At the GGA-PBEsol level, the (111) surface of Y2NiRh [Fm-3m] (no spin) shows a surface formation energy of 1.36 J m⁻².
At the r2SCAN+rVV10 level, a (11-22)-oriented surface of AlB2-type BaGa2 [P6/mmm, hexagonal] shows a surface formation energy of 0.89 J m⁻².
At the r²SCAN level, a (112)-oriented surface of LaSeS [P21/c, monoclinic] shows a surface formation energy of 0.60 J m⁻².
According to r²SCAN, a (001)-oriented surface of alpha-Sr2VO4 [I4/mmm, tetragonal] has a surface formation energy of 0.73 J m⁻².
At the r²SCAN level, the (001) surface of Ba3SrSc2Ta2O12 [P21/m] shows a surface formation energy of 1.19 J m⁻².
At the r²SCAN level, a (10-17)-oriented surface of Ti3Nb2C3N2 [P63mc, hexagonal] shows a surface formation energy of 2.41 J m⁻².
According to r²SCAN, a (210)-oriented surface of Ba2Zn2BrF7 [P21/m, monoclinic] has a surface formation energy of 0.44 J m⁻².
At the r²SCAN level, a (103)-oriented surface of Sc3AsSe2 [Immm, orthorhombic] shows a surface formation energy of 0.60 J m⁻².
At the r²SCAN level, a (10-13)-oriented surface of Hf2B2C [P63/mmc, hexagonal] shows a surface formation energy of 2.95 J m⁻².
According to r²SCAN, a (131)-oriented surface of CuInP4 [F222, orthorhombic] (remark: may be polar) has a surface formation energy of 0.77 J m⁻².
According to r²SCAN, a (100)-oriented surface of beta-dimolybdenum nitride has a surface formation energy of 2.02 J m⁻².
At the r2SCAN+rVV10 level, a (103)-oriented surface of KGaSb4 [Pnma, orthorhombic] shows a surface formation energy of 0.58 J m⁻².
According to r²SCAN, a (310)-oriented surface of ordered Mg0.875Cd0.0625Zn0.0625O [P4/mmm, tetragonal] has a surface formation energy of 1.35 J m⁻².
At the r²SCAN level, a (11-24)-oriented surface of ordered MgW0.5Mo0.5N2 [P-6m2, hexagonal] shows a surface formation energy of 3.14 J m⁻².
According to r²SCAN, a (11-26)-oriented surface of CaLa3Rh8 [R3m, rhombohedral] has a surface formation energy of 1.58 J m⁻².
At the r²SCAN level, the (210) surface of RbBaYWO6 [P4/nmm] shows a surface formation energy of 1.07 J m⁻².
At the r2SCAN+rVV10 level, the (301) surface of Rb2CdGeTe4 [I-42m] shows a surface formation energy of 0.38 J m⁻².
At the r²SCAN level, a (0001)-oriented surface of CaHf3B8 [P6/mmm, hexagonal] shows a surface formation energy of 1.75 J m⁻².
At the r2SCAN+rVV10 level, a (311)-oriented surface of Ba2SbBr [Fd-3m, cubic] (remark: may be polar) shows a surface formation energy of 0.55 J m⁻².
At the r²SCAN level, a (010)-oriented surface of ordered Sc0.125Ga0.875N [Cm, monoclinic] shows a surface formation energy of 2.53 J m⁻².
At the GGA-PBEsol level, a (103)-oriented surface of ordered Ti2NbGa0.5Al0.5H [I4/mmm, tetragonal] shows a surface formation energy of 2.26 J m⁻².
At the r²SCAN level, a (10-10)-oriented surface of W2ReC3 [R32, rhombohedral] shows a surface formation energy of 3.80 J m⁻².
At the r²SCAN level, a (110)-oriented surface of KBa2PbTi2Nb2O12 [P-4m2, tetragonal] shows a surface formation energy of 1.01 J m⁻².
At the r2SCAN+rVV10 level, a (10-11)-oriented surface of boron monophosphide (BP) [P63mc, hexagonal] (remark: may be polar) shows a surface formation energy of 2.36 J m⁻².